Simulation summary

Within harmonic transition-state theory on rev-vdW-DF2, the reaction CH3NH2* → CH2NH2* + H* on Al-terminated D023-ZrAl3(110) (remark: this method missed its lab check on barriers) is found to have a 200 °C forward rate constant, log10(k/s⁻¹) of -2.0, a 300 °C forward rate constant, log10(k/s⁻¹) of 0.5, a 400 °C forward rate constant, log10(k/s⁻¹) of 2.4, a log10 of the site-normalized backward rate constant in s⁻¹ at unit coverages, 300 °C of -0.8 and a log10 of the reactive sticking probability at 300 °C of -6.7. the reaction CH2C* → CH2* + C* on Si/Ti-terminated Ti5Si3(0001) was studied in harmonic transition-state theory on RPBE//rev-vdW-DF2 (remark: the program warned about an electronic state; an adsorbed atom has sunk below the surface), where its 200 °C forward rate constant, log10(k/s⁻¹) equals 12.5, its 300 °C forward rate constant, log10(k/s⁻¹) equals 12.7, its 400 °C forward rate constant, log10(k/s⁻¹) equals 12.8 and its log10 of the site-normalized backward rate constant in s⁻¹ at unit coverages, 300 °C equals -11.3. (CH3)2NNH2* → CH3N(CH2)NH2* + H* on Ir(111) at a MeCp precoverage of 1.9 nm⁻² (in-plane cell area 1.61 nm²) was studied in harmonic transition-state theory on rev-vdW-DF2 (remark: this method missed its lab check on clean surfaces' barriers; may be too fast, as any rise to the separated fragments isn't counted), where its 200 °C forward rate constant, log10(k/s⁻¹) equals 4.9, its 300 °C forward rate constant, log10(k/s⁻¹) equals 6.2 and its 400 °C forward rate constant, log10(k/s⁻¹) equals 7.1. the reaction Pt(CH3)3(Cp)* → Pt(CH3)2(Cp)* + CH3* on Si-terminated PtSi(011) (axes b < a < c) precovered with 5.7 I per nm² (in-plane cell area 1.58 nm²) was studied in harmonic transition-state theory on r²SCAN+rVV10//rev-vdW-DF2 (remark: the same calculation in rev-vdW-DF2 missed its lab check on clean surfaces' barriers; the surface itself rearranges; may be too fast, as any rise to the separated fragments isn't counted), where its 200 °C forward rate constant, log10(k/s⁻¹) equals 0.0, its 300 °C forward rate constant, log10(k/s⁻¹) equals 2.2, its 400 °C forward rate constant, log10(k/s⁻¹) equals 3.7 and its log₁₀ of the reaction probability per gas-surface collision at 300 °C, without blocking by the layer equals -11.7. H atom transfer from adsorbed HCO to the Al-terminated Ni2Al3(10-11) surface, leaving CO* was studied in harmonic transition-state theory on r²SCAN+rVV10//rev-vdW-DF2 (remark: the same calculation in rev-vdW-DF2 missed its lab check on barriers; a much lower path may exist), where its 200 °C forward rate constant, log10(k/s⁻¹) equals -4.5, its 300 °C forward rate constant, log10(k/s⁻¹) equals -1.1, its 400 °C forward rate constant, log10(k/s⁻¹) equals 1.2 and its log10 of the site-normalized backward rate constant in s⁻¹ at unit coverages, 300 °C equals 6.1. Within harmonic transition-state theory on optB88-vdW//rev-vdW-DF2, *CH2CH(CH)O → *CHCH(CH)O + *H over Rh(100) (remark: the same calculation in rev-vdW-DF2 missed its lab check on barriers) is found to have a 200 °C forward rate constant, log10(k/s⁻¹) of 6.6, a 300 °C forward rate constant, log10(k/s⁻¹) of 7.8, a 400 °C forward rate constant, log10(k/s⁻¹) of 8.6 and a log10 of the site-normalized backward rate constant in s⁻¹ at unit coverages, 300 °C of 8.0. Within harmonic transition-state theory on r²SCAN+rVV10//rev-vdW-DF2, the surface dissociation step CHCHCHCHCH* + * → CHCHCHCHC* + H* on Al/Ru-terminated RuAl(110) (remark: the same calculation in rev-vdW-DF2 missed its lab check on barriers; the slab's lower magnetic state isn't used) is found to have a 200 °C forward rate constant, log10(k/s⁻¹) of 12.3, a 300 °C forward rate constant, log10(k/s⁻¹) of 12.6, a 400 °C forward rate constant, log10(k/s⁻¹) of 12.8 and a log10 of the site-normalized backward rate constant in s⁻¹ at unit coverages, 300 °C of 6.2. Within harmonic transition-state theory on rev-vdW-DF2, the reaction AlCpCl2* → AlCpCl* + Cl* on Al/Cu-terminated θ-CuAl2(101) (remark: this method missed its lab check on barriers) is found to have a 200 °C forward rate constant, log10(k/s⁻¹) of 12.1, a 300 °C forward rate constant, log10(k/s⁻¹) of 12.2, a 400 °C forward rate constant, log10(k/s⁻¹) of 12.4, a log10 of the site-normalized backward rate constant in s⁻¹ at unit coverages, 300 °C of 12.1 and a log10 of the reactive sticking probability at 300 °C of 0.0. H atom transfer from adsorbed CHCHNH2 to the Al-terminated NiAl(100) surface, leaving CHCHNH* was studied in harmonic transition-state theory on RPBE//rev-vdW-DF2, where its 200 °C forward rate constant, log10(k/s⁻¹) equals 3.0, its 300 °C forward rate constant, log10(k/s⁻¹) equals 4.9, its 400 °C forward rate constant, log10(k/s⁻¹) equals 6.2 and its log10 of the site-normalized backward rate constant in s⁻¹ at unit coverages, 300 °C equals -0.4. Within harmonic transition-state theory on r²SCAN+rVV10//rev-vdW-DF2, the reaction Si2H6* → 2 SiH3* on Ni/Si-terminated NiSi(111) precovered with 6.9 Cl per nm² (1.16 nm² cell) (remark: the same calculation in rev-vdW-DF2 missed its lab check on clean surfaces' barriers; the surface itself rearranges; the layer rearranges into a higher form than its reference, and a lower one may exist; only an estimate, as no saddle converged) is found to have a 200 °C forward rate constant, log10(k/s⁻¹) of 1.1, a 300 °C forward rate constant, log10(k/s⁻¹) of 2.9, a 400 °C forward rate constant, log10(k/s⁻¹) of 4.2, a log10 of the site-normalized backward rate constant in s⁻¹ at unit coverages, 300 °C of -3.0 and a log₁₀ of the reaction probability per gas-surface collision at 300 °C, without blocking by the layer of -9.4. Within harmonic transition-state theory on r²SCAN+rVV10//rev-vdW-DF2, RhCl(CO)2* → Rh(CO)2* + Cl* on Al/Rh-terminated RhAl(110) with 3.0 preadsorbed CH3CH(CH2)CH3 per nm² (in-plane cell area 1.01 nm²) (remark: the same calculation in rev-vdW-DF2 missed its lab check on clean surfaces' barriers; may be too fast, as any rise to the separated fragments isn't counted) is found to have a 200 °C forward rate constant, log10(k/s⁻¹) of 11.2, a 300 °C forward rate constant, log10(k/s⁻¹) of 11.7, a 400 °C forward rate constant, log10(k/s⁻¹) of 12.0 and a log₁₀ of the reaction probability per gas-surface collision at 300 °C, without blocking by the layer of 0.0. Within harmonic transition-state theory on optB88-vdW//rev-vdW-DF2, HCOOH* → CHOH* + O* on Ru(0001) precovered with 9.8 O/nm² (in-plane cell area 1.02 nm²) (remark: the same calculation in rev-vdW-DF2 missed its lab check on clean surfaces' barriers; the barrier may be too high, as the path starts above the reactants' lowest state) is found to have a 200 °C forward rate constant, log10(k/s⁻¹) of -2.7, a 300 °C forward rate constant, log10(k/s⁻¹) of -0.1, a 400 °C forward rate constant, log10(k/s⁻¹) of 1.7, a log10 of the site-normalized backward rate constant in s⁻¹ at unit coverages, 300 °C of 6.0 and a log₁₀ of the reaction probability per gas-surface collision at 300 °C, without blocking by the layer of -8.9. Within harmonic transition-state theory on rev-vdW-DF2, the reaction OH* → H* + O* on Ru/Si-terminated CsCl-type RuSi(110) precovered with 13.4 O per nm² (0.97 nm² cell) (remark: this method missed its lab check on clean surfaces' barriers; the surface itself rearranges; the layer rearranges into a lower form than its reference; the layer has a lower arrangement that the search missed; the barrier may be too high, as the path starts above the reactants' lowest state; counts from the reactant's rearranged layer; the top may be too high, as its layer is in a higher form than the reactant's; may include a further rebuilding of the surface) is found to have a 200 °C forward rate constant, log10(k/s⁻¹) of -6.0, a 300 °C forward rate constant, log10(k/s⁻¹) of -2.8 and a 400 °C forward rate constant, log10(k/s⁻¹) of -0.6. Within harmonic transition-state theory on optB88-vdW//rev-vdW-DF2, the reaction Ni(CH2CHCH2)(Cp)* → Ni(cyclo[CCHCHCHCH])(CH2CHCH2)* + H* on Ni-terminated δ-Ni2Si(100) (axes b < a < c) precovered with 5.7 CH3 per nm² (in-plane cell area 1.05 nm²) (remark: the same calculation in rev-vdW-DF2 missed its lab check on clean surfaces' barriers; the layer rearranges into a higher form than its reference, and a lower one may exist; the barrier may be too low, as DFT didn't follow the whole path; may be too fast, as any rise to the separated fragments isn't counted) is found to have a 200 °C forward rate constant, log10(k/s⁻¹) of 7.7, a 300 °C forward rate constant, log10(k/s⁻¹) of 8.5 and a 400 °C forward rate constant, log10(k/s⁻¹) of 9.1. the HI* → H* + I* step on Si-terminated TaSi2(10-12) carrying a preadsorbed silicon density of 7.9 per nm² (in-plane cell area 1.53 nm²) was studied in harmonic transition-state theory on rev-vdW-DF2 (remark: this method missed its lab check on clean surfaces' barriers), where its 200 °C forward rate constant, log10(k/s⁻¹) equals 11.4, its 300 °C forward rate constant, log10(k/s⁻¹) equals 11.5, its 400 °C forward rate constant, log10(k/s⁻¹) equals 11.5 and its log10 of the reactive sticking probability at 300 °C equals -0.3. the surface dissociation step CH3C(CH2)NH* + * → CH2C(CH2)NH* + H* on Hf/N-terminated HfN(100) was studied in harmonic transition-state theory on rev-vdW-DF2 (remark: this method missed its lab check on barriers), where its 200 °C forward rate constant, log10(k/s⁻¹) equals 1.1, its 300 °C forward rate constant, log10(k/s⁻¹) equals 3.0, its 400 °C forward rate constant, log10(k/s⁻¹) equals 4.4 and its log10 of the site-normalized backward rate constant in s⁻¹ at unit coverages, 300 °C equals 2.0. Within harmonic transition-state theory on RPBE//rev-vdW-DF2, SiI3N(CH3)2* → N(CH3)2* + SiI3* on the Mo/Si-terminated tetragonal MoSi2(110) surface is found to have a 200 °C forward rate constant, log10(k/s⁻¹) of -0.1, a 300 °C forward rate constant, log10(k/s⁻¹) of 2.2, a 400 °C forward rate constant, log10(k/s⁻¹) of 3.8, a log10 of the site-normalized backward rate constant in s⁻¹ at unit coverages, 300 °C of -1.6 and a log10 of the reactive sticking probability at 300 °C of -7.2. Within harmonic transition-state theory on rev-vdW-DF2, the reaction Cu(P(CH3)3)(acac)* → Cu(CH3C(O)CHC(CH2)O)(P(CH3)3)* + H* on Cu(111) (acac: acetylacetonate) (remark: this method missed its lab check on barriers) is found to have a 200 °C forward rate constant, log10(k/s⁻¹) of 2.5, a 300 °C forward rate constant, log10(k/s⁻¹) of 4.2, a 400 °C forward rate constant, log10(k/s⁻¹) of 5.4, a log10 of the site-normalized backward rate constant in s⁻¹ at unit coverages, 300 °C of 7.0 and a log10 of the reactive sticking probability at 300 °C of 0.0. Within harmonic transition-state theory on rev-vdW-DF2, cyclo[CCCHCH2CHCCHCH]* → CCHCH2CHCCHCHC* on Pt(111) (remark: this method missed its lab check on barriers) is found to have a 200 °C forward rate constant, log10(k/s⁻¹) of 2.8, a 300 °C forward rate constant, log10(k/s⁻¹) of 4.7, a 400 °C forward rate constant, log10(k/s⁻¹) of 6.0 and a base-10 logarithm of the reverse reaction rate constant in s⁻¹ at 300 °C of -1.7. Within harmonic transition-state theory on r²SCAN+rVV10//rev-vdW-DF2, the reaction SiHCl3* → SiCl3* + H* on Si-terminated IrSi(011) (axes b < a < c) precovered with 3.8 PF3 per nm² (in-plane cell area 1.57 nm²) (remark: the same calculation in rev-vdW-DF2 missed its lab check on clean surfaces' barriers; may be too fast, as any rise to the separated fragments isn't counted) is found to have a 200 °C forward rate constant, log10(k/s⁻¹) of 9.2, a 300 °C forward rate constant, log10(k/s⁻¹) of 9.6, a 400 °C forward rate constant, log10(k/s⁻¹) of 9.8 and a log₁₀ of the reaction probability per gas-surface collision at 300 °C, without blocking by the layer of -3.3. Within harmonic transition-state theory on rev-vdW-DF2, the reaction HF* → F* + H* on Si-terminated NbSi2(10-12) precovered with 16.3 F per nm² (1.53 nm² cell) (remark: this method missed its lab check on clean surfaces' barriers; the surface itself rearranges; the layer has a lower arrangement that the search missed; the barrier may be too high, as the path starts above the reactants' lowest state; the layer rearranges into a higher form than its reference, and a lower one may exist; may include a further rebuilding of the surface) is found to have a 200 °C forward rate constant, log10(k/s⁻¹) of 0.3, a 300 °C forward rate constant, log10(k/s⁻¹) of 2.2 and a 400 °C forward rate constant, log10(k/s⁻¹) of 3.6. Within harmonic transition-state theory on optB88-vdW//rev-vdW-DF2, the reaction Al(CH3CH(CH2)CH3)Cl* → Al(CH3CH(CH2)CH3)* + Cl* on Al/Cu-terminated η2-CuAl(001) (axes b < c < a) (remark: the same calculation in rev-vdW-DF2 missed its lab check on barriers) is found to have a 200 °C forward rate constant, log10(k/s⁻¹) of 8.2, a 300 °C forward rate constant, log10(k/s⁻¹) of 9.0, a 400 °C forward rate constant, log10(k/s⁻¹) of 9.6 and a log10 of the site-normalized backward rate constant in s⁻¹ at unit coverages, 300 °C of 9.3. Co(0001): H2O2* → 2 OH* was studied in harmonic transition-state theory on optB88-vdW//rev-vdW-DF2 (remark: the same calculation in rev-vdW-DF2 missed its lab check on barriers; only an estimate, as no saddle converged), where its 200 °C forward rate constant, log10(k/s⁻¹) equals 13.0, its 300 °C forward rate constant, log10(k/s⁻¹) equals 13.1, its 400 °C forward rate constant, log10(k/s⁻¹) equals 13.1, its log10 of the site-normalized backward rate constant in s⁻¹ at unit coverages, 300 °C equals -20.8 and its log10 of the reactive sticking probability at 300 °C equals 0.0. Within harmonic transition-state theory on r²SCAN+rVV10//rev-vdW-DF2, the reaction Rh(CH2CHCH2)(CO)2* → Rh(CH2CCH2)(CO)2* + H* on Si-terminated MnP-type RhSi(011) (axes b < a < c) precovered with 20.2 Rh per nm² (1.58 nm² cell) (remark: the same calculation in rev-vdW-DF2 missed its lab check on clean surfaces' barriers; an adsorbed state may be short-lived; it may split as it lands; the surface itself rearranges; may be too fast, as any rise to the separated fragments isn't counted) is found to have a 200 °C forward rate constant, log10(k/s⁻¹) of 4.0, a 300 °C forward rate constant, log10(k/s⁻¹) of 5.7 and a 400 °C forward rate constant, log10(k/s⁻¹) of 6.9. the surface reaction cyclo[CCHCHCHCH](ads) → cyclo[CCCHCHCH](ads) + H(ads) on ScSi(010) with Sc/Si termination (cell with c < a < b) was studied in harmonic transition-state theory on optB88-vdW//rev-vdW-DF2 (remark: the same calculation in rev-vdW-DF2 missed its lab check on barriers), where its 200 °C forward rate constant, log10(k/s⁻¹) equals 2.0, its 300 °C forward rate constant, log10(k/s⁻¹) equals 4.0, its 400 °C forward rate constant, log10(k/s⁻¹) equals 5.4 and its log10 of the site-normalized backward rate constant in s⁻¹ at unit coverages, 300 °C equals 3.7. Within harmonic transition-state theory on optB88-vdW//rev-vdW-DF2, the reaction Mo(PhEt)* → Mo* + PhEt* on Mo(321) (PhEt: ethylbenzene) (remark: the same calculation in rev-vdW-DF2 missed its lab check on barriers; an adsorbate's ring lies on the surface, and has nearly left its metal; the barrier may be too low, as DFT didn't follow the whole path) is found to have a 200 °C forward rate constant, log10(k/s⁻¹) of 4.5, a 300 °C forward rate constant, log10(k/s⁻¹) of 6.1 and a 400 °C forward rate constant, log10(k/s⁻¹) of 7.2. the reaction Mo(NH3)Cp2* → Mo(NH3)(Cp)* + (Cp)* on Mo/N-terminated β-Mo2N(001) was studied in harmonic transition-state theory on rev-vdW-DF2 (remark: this method missed its lab check on barriers; an adsorbate's ring lies on the surface, and has nearly left its metal; the barrier may be far too high, as the path may not begin at the reactant's lowest pose; no saddle was found on the path), where its 200 °C forward rate constant, log10(k/s⁻¹) equals 8.3, its 300 °C forward rate constant, log10(k/s⁻¹) equals 9.4 and its 400 °C forward rate constant, log10(k/s⁻¹) equals 10.3. Within harmonic transition-state theory on RPBE//rev-vdW-DF2, SiH3Cl* → SiH2Cl* + H* on Si-terminated C54-TiSi2(111) with preadsorbed N(CH3)2 at 3.7 nm⁻² (in-plane cell area 1.36 nm²) (remark: an adsorbed state may be short-lived; it may split as it lands; no saddle, as the path falls straight to the products; the reactant is unbound in this method, so this means little) is found to have a 200 °C forward rate constant, log10(k/s⁻¹) of 2.4, a 300 °C forward rate constant, log10(k/s⁻¹) of 3.8 and a 400 °C forward rate constant, log10(k/s⁻¹) of 4.8. Within harmonic transition-state theory on RPBE//rev-vdW-DF2, the splitting of adsorbed CH3C(CH2)(CH3)N into adsorbed CH3C(CH2)CH3 and one nitrogen adatom on Si-terminated Mo3Si(110) with silicon predeposited at an areal density of 14.8 atoms/nm² (in-plane cell area 1.35 nm²) (remark: the surface itself rearranges; an adsorbed state may be short-lived; the layer has a lower arrangement that the search missed; the layer rearranges into a lower form than its reference; the barrier may be too low, as DFT didn't follow the whole path) is found to have a 200 °C forward rate constant, log10(k/s⁻¹) of 8.9, a 300 °C forward rate constant, log10(k/s⁻¹) of 9.9 and a 400 °C forward rate constant, log10(k/s⁻¹) of 10.7. Within harmonic transition-state theory on r²SCAN+rVV10//rev-vdW-DF2, the reaction CH3CH2CCH* → CH3CH2CC* + H* on Co/Si-terminated CoSi2(110) (remark: the same calculation in rev-vdW-DF2 missed its lab check on barriers) is found to have a 200 °C forward rate constant, log10(k/s⁻¹) of -4.8, a 300 °C forward rate constant, log10(k/s⁻¹) of -1.6, a 400 °C forward rate constant, log10(k/s⁻¹) of 0.6, a log10 of the site-normalized backward rate constant in s⁻¹ at unit coverages, 300 °C of 4.8 and a log10 of the reactive sticking probability at 300 °C of 0.0. the surface step H2* → 2 H* over Si-terminated NiSi2(111) carrying 9.5 Cl per nm² (in-plane cell area 1.15 nm²) was studied in harmonic transition-state theory on RPBE//rev-vdW-DF2 (remark: the surface itself rearranges; DFT didn't follow the whole path), where its 200 °C forward rate constant, log10(k/s⁻¹) equals -2.9, its 300 °C forward rate constant, log10(k/s⁻¹) equals -0.7, its 400 °C forward rate constant, log10(k/s⁻¹) equals 0.9, its log10 of the site-normalized backward rate constant in s⁻¹ at unit coverages, 300 °C equals 3.7 and its log₁₀ of the reaction probability per gas-surface collision at 300 °C, without blocking by the layer equals -13.0. SiH3N(CH3)2* → SiH2N(CH3)2* + H* on Co/Si-terminated CoSi(100) with 3.4 preadsorbed CO per nm² (in-plane cell area 1.17 nm²) was studied in harmonic transition-state theory on optB88-vdW//rev-vdW-DF2 (remark: the same calculation in rev-vdW-DF2 missed its lab check on clean surfaces' barriers; an adsorbed state may be short-lived; it may split as it lands; may be too fast, as any rise to the separated fragments isn't counted), where its 200 °C forward rate constant, log10(k/s⁻¹) equals 12.3, its 300 °C forward rate constant, log10(k/s⁻¹) equals 12.5 and its 400 °C forward rate constant, log10(k/s⁻¹) equals 12.6.